Computed values

formula; case; functional; remark; result
V_N near the interfaces of Si3N4 on polar-terminated GaN; 1.4 Å from the Si3N4/Ga-face GaN(0001) interface (interface 1), on the GaN side; TASK; "one site in one model; a metastable level in HSE06; the same calculation in HSE06 missed its lab check"; "(+3/+2) charge transition level above the VBM of GaN 0.04 eV; (+1/0) charge transition level above the VBM of GaN 2.60 eV"
(V_O + 2H) defect near the interface of Al2O3 with the GaN(0001) substrate; depth 0.8 Å in a-Al2O3 from interface 1 with the Ga face (0001) of GaN; r2SCAN meta-GGA; "one site in one model; a metastable level in HSE06; the passivant doesn't stay bonded at the defect; a nearby site is lower; a lower state of another sort isn't counted; the same calculation in HSE06 missed its lab check"; (+4/+3) charge transition level above the VBM of GaN 0.81 eV
O interstitial defect near the SiO2–GaN(1-100) interface; a-SiO2, distance to interface 1 = 0.7 Å, q = +2: bonds to 2 Ga + 1 Si, q = -2: bonds to 1 Ga + 1 Si; HISS; "one site in one model; includes a wider rearrangement of the stack; the defect moves or rebonds away from this site; the same calculation in HSE06 missed its lab check"; "(+2/+1) charge transition level above the VBM of GaN 1.36 eV; (+1/0) charge transition level above the VBM of GaN 1.33 eV"
nitrogen vacancy near the interface of (0001)-oriented GaN with Al2SiO5; 4.1 Å deep in GaN from interface 1, the Ga-polar (0001) face of GaN in contact with Al2SiO5, 4-fold Ga coordinated; TASK; "one site in one model; the same calculation in HSE06 missed its lab check"; "(+1/0) charge transition level above the VBM of GaN 2.51 eV; (0/-1) charge transition level above the VBM of GaN 2.61 eV"
Al vacancy near the interface of Al0.25Ga0.75N strained in-plane to the GaN(0001) lattice; 6.1-Å depth in Al0.25Ga0.75N relative to interface 2, where Al0.25Ga0.75N meets the (000-1) N-face of GaN, 4 bonds to N; HISS; "one site in one model; the same calculation in HSE06 missed its lab check"; "(0/-1) charge transition level above the VBM of GaN 1.61 eV; (-1/-2) charge transition level above the VBM of GaN 2.16 eV; (-2/-3) charge transition level above the VBM of GaN 2.51 eV"